1. Te2O3F2 (P-1, no. 2): HSE06+D3 calculated band gap E_g 4.77 eV
2. Be15Ge17P32 (P-4, no. 81), spin-restricted: HSE06 calculated band gap E_g 0.00 eV
3. inverse spinel Zn2SnO4 (P4122, no. 91): DD-r²SCANH with spin-orbit coupling calculated band gap E_g 4.36 eV
4. PbTi2O6 (Pbcn, no. 60): HSE06 with spin-orbit coupling calculated band gap E_g 3.31 eV